formula & symmetry & method & net spin moment [Bohr magnetons per atom] \\
\hline
Rh5CoV2 & Pbam & r2SCAN & 0.0 \\